DFT results

Q: What does HSEsol+SOC give for tetragonal Mo$_{3}$Nb$_{5}$ (P4/mmm)?
A: The calculated VBM–CBM gap is 0.00 eV.